{"compound": "lone Zn adatom on a suspended 1H-MoS2 sheet, one layer thick, with a 21.8° tilt boundary of pentagons and heptagons with Mo-Mo bonds", "system": "as adsorbed, periodic sheet model with 120 atoms", "method": "HSE06+rVV10 on r²SCAN+rVV10 geometries", "remark": "the cell has a second, opposite boundary", "HOMO level, with the atom-side vacuum level as zero [eV]": -5.74, "E_LUMO vs. vacuum level on the side with the atom [eV]": -5.10}
{"compound": "isolated Fe atom on a suspended pristine InSe monolayer", "system": "as adsorbed, periodic sheet model with 64 atoms", "method": "r²SCAN+rVV10", "remark": "the spin state depends on the k-mesh", "HOMO level, with the atom-side vacuum level as zero [eV]": -4.27, "E_LUMO vs. vacuum level on the side with the atom [eV]": -4.15}
{"compound": "single Mo atom on freestanding 1T-PtS2 monolayer with two S vacancies at nearest sites on opposite faces", "system": "as adsorbed, periodic sheet model with 46 atoms", "method": "HSE06+rVV10 on r²SCAN+rVV10 geometries", "HOMO level, with the atom-side vacuum level as zero [eV]": -6.11, "E_LUMO vs. vacuum level on the side with the atom [eV]": -5.32}
{"compound": "Fe/1H-WSe2 monolayer with one upper-face Se monovacancy (one Fe atom, no substrate)", "system": "where the adatom comes to rest from above, 2D periodic sheet model with 80 atoms", "method": "r²SCAN+rVV10", "HOMO level, with the atom-side vacuum level as zero [eV]": -4.41, "E_LUMO vs. vacuum level on the side with the atom [eV]": -3.97}
{"compound": "individual Na atom on a free-standing 1H-MoTe2 membrane with a single-atom Mo vacancy", "system": "as adsorbed, periodic sheet model with 62 atoms", "method": "r²SCAN+rVV10", "HOMO level, with the atom-side vacuum level as zero [eV]": -4.21, "E_LUMO vs. vacuum level on the side with the atom [eV]": -3.66}
{"compound": "one Cd atom on free-standing monolayer h-BN with a four-atom hole (one N and its three neighbours)", "system": "where it lands, in a periodic sheet of 68 atoms", "method": "r²SCAN+rVV10", "HOMO level, with the atom-side vacuum level as zero [eV]": -6.04, "E_LUMO vs. vacuum level on the side with the atom [eV]": -5.60}
{"compound": "single K atom on freestanding 1H-WS2 monolayer with two adjacent S vacancies in the top S layer", "system": "where the adatom comes to rest from above, 2D periodic sheet model with 79 atoms", "method": "HSE06+rVV10 on r²SCAN+rVV10 geometries", "HOMO level, with the atom-side vacuum level as zero [eV]": -4.50, "E_LUMO vs. vacuum level on the side with the atom [eV]": -3.72}
{"compound": "single Mg atom on freestanding GaS monolayer with one S vacancy in the top S layer", "system": "where the adatom comes to rest from above, 2D periodic sheet model with 63 atoms", "method": "r²SCAN+rVV10", "HOMO level, with the atom-side vacuum level as zero [eV]": -5.14, "E_LUMO vs. vacuum level on the side with the atom [eV]": -3.68}
{"compound": "lone Bi adatom on a suspended 1H-MoS2 sheet, one layer thick, with a 21.8° tilt boundary of pentagons and heptagons with Mo-Mo bonds", "system": "as adsorbed, periodic sheet model with 120 atoms", "method": "r²SCAN+rVV10", "remark": "the cell has a second, opposite boundary", "HOMO level, with the atom-side vacuum level as zero [eV]": -5.24, "E_LUMO vs. vacuum level on the side with the atom [eV]": -4.99}
{"compound": "Cu (single atom) / free-standing pristine 1L 1T-ZrS2", "system": "as adsorbed, periodic sheet model with 48 atoms", "method": "HSE06+rVV10 on r²SCAN+rVV10 geometries", "remark": "the spin state depends on the k-mesh", "HOMO level, with the atom-side vacuum level as zero [eV]": -5.29, "E_LUMO vs. vacuum level on the side with the atom [eV]": -4.98}
{"compound": "one Ti atom on unsupported monolayer h-BN with a four-atom pore (one B and its three neighbours missing)", "system": "as adsorbed, periodic sheet model with 68 atoms", "method": "r²SCAN+rVV10", "HOMO level, with the atom-side vacuum level as zero [eV]": -3.23, "E_LUMO vs. vacuum level on the side with the atom [eV]": -2.60}
{"compound": "single Ru adatom on free-standing monolayer h-BN with one B monovacancy under 6% biaxial tensile strain", "system": "as adsorbed, periodic sheet model with 71 atoms", "method": "HSE06+rVV10 on r²SCAN+rVV10 geometries", "HOMO level, with the atom-side vacuum level as zero [eV]": -5.58, "E_LUMO vs. vacuum level on the side with the atom [eV]": -3.39}
{"compound": "one Zr atom on free-standing monolayer 1H-MoS2 with three empty S columns about one ring", "system": "where it lands, in a periodic sheet of 75 atoms", "method": "HSE06+rVV10 on r²SCAN+rVV10 geometries", "HOMO level, with the atom-side vacuum level as zero [eV]": -5.67, "E_LUMO vs. vacuum level on the side with the atom [eV]": -4.76}
{"compound": "single Pd atom on freestanding 1H-WSe2 monolayer with two adjacent Se vacancies in the top Se layer", "system": "where the adatom comes to rest from above, 2D periodic sheet model with 79 atoms", "method": "r²SCAN+rVV10", "HOMO level, with the atom-side vacuum level as zero [eV]": -5.27, "E_LUMO vs. vacuum level on the side with the atom [eV]": -4.06}
{"compound": "one K atom on unsupported monolayer h-BN with a four-atom pore (one B and its three neighbours missing)", "system": "as adsorbed, periodic sheet model with 68 atoms", "method": "HSE06+rVV10 on r²SCAN+rVV10 geometries", "HOMO level, with the atom-side vacuum level as zero [eV]": -2.22, "E_LUMO vs. vacuum level on the side with the atom [eV]": -1.53}
{"compound": "one Mo atom on free-standing monolayer 1H-MoS2 with Re in place of one Mo", "system": "as adsorbed, periodic sheet model with 81 atoms", "method": "r²SCAN+rVV10", "HOMO level, with the atom-side vacuum level as zero [eV]": -5.01, "E_LUMO vs. vacuum level on the side with the atom [eV]": -4.32}